| formula | symmetry | functional | average DOS within approximately ±0.4 eV of the Fermi level [states/eV per atom] |
|---|---|---|---|
| As3SeZr2 | P4mm | SCAN | 0.213 |